First-principles data

Calculations on Sn substituting for Si in Co2CrSi (Fm-3m) (1 in 8) with PBE yield a density of states within about 0.4 eV of the Fermi level of 0.636 states/eV per atom, a net spin moment of the cell of 32 μB and a largest spin moment on one atom of 2.061 μB.
With PBEsol, we obtain for the neutral point defect V<sub>Si</sub> (site 1 of 5) in ordered Sn<sub>0.375</sub>Si<sub>0.625</sub> (#1) (32-atom cell) a density of states within about 0.4 eV of the Fermi level of 0.195 states/eV per atom.